Simulation summary

With HSE06, we obtain for the Be–N complex (BeC–NC) in cubic diamond (carbon) (charge 0, spin 1/2, about Cs symmetry, nucleus: C with 3 C at 1.50 to 1.53 Å and 1 Be at 1.64 Å, 2.7 Å from the atom with the most spin, mean of 2 alike) a ¹³C hyperfine tensor eigenvalue with the smallest absolute value of 11.1 MHz, a ¹³C hyperfine principal value A2 (intermediate in magnitude) of 11.7 MHz, an A(¹³C) principal value (largest in magnitude) of 37.7 MHz and a core-polarization contribution to the ¹³C isotropic hyperfine coupling constant of -9.14 MHz. Calculations on Ir incorporated on the Si sublattice (IrSi) in beta-silicon carbide (3C polytype, charge 0, spin 1/2, about Cs symmetry, nucleus: C with 3 Si at 1.87 to 1.91 Å and 1 Ir at 2.00 Å, 2.0 Å from the atom with the most spin) with HSE06 (remark: probably depends on the cell's size) yield a ¹³C hyperfine tensor eigenvalue with the smallest absolute value of -4.87 MHz, a ¹³C hyperfine principal value A2 (intermediate in magnitude) of -4.93 MHz, an A(¹³C) principal value (largest in magnitude) of 12.7 MHz and a core-polarization contribution to the ¹³C isotropic hyperfine coupling constant of -5.35 MHz.